Calculated properties

[rev-vdW-DF2] BH2 on Ir(111) precovered with C5HF6O2 (hfac) at 1.9 per nm², 1.61 nm² cell, hfac: hexafluoroacetylacetonate: nearest-neighbour B_ads–Ir_surf distance = 2.04 Å, nearest-neighbour H_ads–Ir_surf distance = 1.80 Å, maximum B-H bond length within the adsorbate = 1.36 Å